DFT results

Q: What does r2SCAN+rVV10 give for EtCOOH adsorbed on Si(111), with one H on each top Si atom (coverage 0.87 per nm², intact)?
A: The shortest nonbonded distance from adsorbate H to surface H is 1.97 Å.